DFT results

## WMo2N3 (P-6m2), -1% uniaxial strain along [0001]
DFT (PBEsol) results
D(E) averaged from about 0.4 eV below to about 0.4 eV above EF: 0.442 states/eV per atom
strain energy per atom: 2.324 meV per atom
σ_uniaxial (tensile > 0): -6.987 GPa

## trigonal WPt₃SSe₇ (P3m1, #156)
DFT (PBE) results
D(E) averaged from about 0.4 eV below to about 0.4 eV above EF: 0.324 states/eV per atom